Calculated properties

compound, space group, case, functional, isotropic surface stress f (tensile positive) [N/m]
La6P2Se3S(100) surface, C2/m, terminated by La2PSe over La2SeS, r2SCAN+rVV10, 1.2
dicobalt boride(001) surface, Pnma, terminated by Co over B, DFT-r2SCAN, 2.0
Ba3In2P4, C2/c, "(110) surface, ending in Ba over P", r2SCAN+rVV10, 0.5
La2Se2S(010) surface, Cmc21, terminated by Se over La, r2SCAN+rVV10, -1.0
Ca-Ag compound CaAg2, Imma, "(101) surface, terminated by Ca over 2 Ag", DFT-r2SCAN, 0.3
Zr-Sn compound Zr2Sn, Pnma, "(100) surface, terminated by Zr over Zr and Sn", DFT-r2SCAN, 0.7
Ta-Mo-Pt compound Ta6MoPt, I4/mmm, "(114) surface, terminated by Ta6MoPt over Ta6MoPt", DFT-r2SCAN, 3.3
Ni-Sn compound Ni3Sn4, C2/m, "(100) surface, terminated by a half layer of Ni over Sn", DFT-r2SCAN, 0.8
zirconium indium carbide (Zr5In2C3), R-3m, "(01-12) surface, terminated by In over Zr, Zr, C and ZrC", DFT-r2SCAN, 1.4
Ba-Pd compound BaPd, Cmcm, "(110) surface, terminated by Ba over Pd", DFT-r2SCAN, 0.9
chalcopyrite zinc tin arsenide(110) surface, I-42d, terminated by As over ZnSn, r2SCAN+rVV10, 0.6
monoclinic barium bismuthate(111) surface, C2/m, terminated by O over O and O, DFT-r2SCAN, 0.0